Simulation summary

Crystal, Space group, Functional, Remark, Result
"P42/mnm TaO2(110) on P63/mmc Li3P(0001), fit 3", -, r2SCAN+rVV10, this method failed a lab check: work of separation, work of separation W_sep 1.16 J/m^2
Fm-3m TiN(100) on Fm-3m K2Se(110), -, r2SCAN+rVV10, this method failed a lab check: work of separation, work of separation W_sep 0.439 J/m^2
"interface of GaAs0.6875P0.3125 with Hg0.5Zn0.375Mg0.125S, pseudomorphic on GaAs(110)", -, HSE06 + spin-orbit coupling, this method failed a lab check: barrier for electrons, CBM of the second layer relative to the first layer -0.819 eV
LaOBr/GeI2 van der Waals heterostructure, -, r2SCAN+rVV10 with HSE06 band edges, this method failed a lab check: barrier for holes, VBM of the bottom layer relative to the top layer 1.66 eV
orthorhombic SnS(100)/orthorhombic perovskite BaTiO3(010) heterointerface, -, r2SCAN+rVV10 with HSE06 band edges, -, VBM of the film relative to the substrate 2.87 eV; CBM of the film relative to the substrate 0.580 eV
tetragonal CuGaS2(110) on rhombohedral NaTmS2(10-14), -, r2SCAN+rVV10, -, work of separation W_sep 0.737 J/m^2; shortest distance across the interface 2.35 Å; interface dipole Δ 1.59 eV
"interface of Al0.0625Ga0.9375N with Al0.6875Ga0.3125N, pseudomorphic on GaN(10−10)", -, HSE06 + spin-orbit coupling, this method failed a lab check: barrier for holes, VBM of the first layer relative to the second layer 0.326 eV
a-Ca2Sc2O5/4H-SiC insulator-semiconductor interface, -, r2SCAN with hybrid band edges, a learned potential made the glass, hole tunneling barrier 2.24 eV
cubic ZrC(100) on rhombohedral Ba3W2O9(11-20), -, r2SCAN+rVV10, this method failed a lab check: work of separation, work of separation W_sep 0.569 J/m^2
"tetragonal CdSnAs2(100)/cubic BaSnO3(110) heterointerface, lattice match 3", -, r2SCAN+rVV10 with HSE06 band edges, -, VBM of the film relative to the substrate 3.03 eV; CBM of the film relative to the substrate 0.636 eV
cubic GaN(110)/monoclinic MgWO4(010) heterointerface, -, r2SCAN+rVV10 with HSE06 band edges, -, VBM of the film relative to the substrate 1.90 eV; CBM of the film relative to the substrate 0.0924 eV
CaAgTl, #187, r²SCAN, -, "W_adh with Al(111) (DFT, r²SCAN) 1.30 J/m^2; r2SCAN wetting ratio with Al(111) 0.69"
monoclinic SrGa4O7(100) on chalcopyrite MgGeAs2(001), -, r2SCAN+rVV10, -, work of separation W_sep 1.76 J/m^2; shortest distance across the interface 1.92 Å; interface dipole Δ 0.193 eV
tetragonal Sn(100) on cubic ZnTe(110), -, r2SCAN+rVV10, this method failed a lab check: work of separation, work of separation W_sep 0.347 J/m^2
hexagonal Mg(0001) on 413 MAX phase AlTi4N3(0001), -, r2SCAN+rVV10, -, work of separation W_sep 2.70 J/m^2; shortest distance across the interface 2.77 Å; work function difference (film minus the substrate) -1.04 eV
rhombohedral Sb(0001) on trigonal CaMg2Bi2(0001), -, r2SCAN+rVV10, this method failed a lab check: work of separation, work of separation W_sep 0.434 J/m^2
Zn2PN3, #36, HSE, -, theoretical smallest direct gap 4.97 eV
"trigonal La2O3(0001) on tetragonal TlInSe2(100), lattice match 2", -, r2SCAN+rVV10, -, work of separation W_sep 0.562 J/m^2; shortest distance across the interface 2.50 Å; interface dipole Δ -1.21 eV
Fm-3m RbI(110) on Cc Cu2SnS3(010), -, r2SCAN+rVV10 with HSE06 band edges, -, VBM of the film relative to the substrate -1.80 eV; CBM of the film relative to the substrate 2.20 eV
tetragonal MgSiAs2(001) on tetragonal SnF4(001), -, r2SCAN+rVV10, -, work of separation W_sep 1.99 J/m^2; shortest distance across the interface 1.66 Å; interface dipole Δ -1.90 eV
"film of body-centered cubic V(110) on tetragonal Ba2OTe(001), lattice match 2", -, r2SCAN+rVV10 with HSE06 band edges, this method failed a lab check: a barrier's change between two metals on one substrate, Schottky barrier Φn -0.136 eV; Schottky barrier Φp 2.55 eV
InSe(0001) [P-6m2]/trigonal CaMg2N2(0001) heterointerface, -, r2SCAN+rVV10 with HSE06 band edges, -, VBM of the film relative to the substrate -0.785 eV; CBM of the film relative to the substrate -2.99 eV
Im-3m Na(110) on Fm-3m PaN(100), -, r2SCAN+rVV10, -, work of separation W_sep 0.893 J/m^2; shortest distance across the interface 2.68 Å; work function difference (film minus the substrate) 0.212 eV
Fm-3m Ag(110) on P-3m1 CaZn2As2(0001), -, r2SCAN+rVV10, this method failed a lab check: work of separation, work of separation W_sep 1.27 J/m^2